Simulation summary

With a mean-field microkinetic model on rev-vdW-DF2 (worse than guessing on published processes), we obtain for thermal ALD of HfN on Hf/N-terminated HfN(100) from Hf(N(CH3)2)3Cp, then (CH3)2NNH2 (doses: 10 Pa for 2 s then 100 Pa for 10 s, with 5 s purges) (remark: this model missed its lab check; the model lacks some of a nitride's states, so a lack of growth may be false; growth from the precursor alone may be false; the model has no sink for the precursor's carbon, so any that stays limits growth; saturation is unsure, as dense layers rebuild the surface; self-limited growth, off the film's composition, with solid C favoured) a net GPC (Hf, 400 °C) of 1.7 atoms/nm² and a net GPC (N, 400 °C) of 2.3 atoms/nm².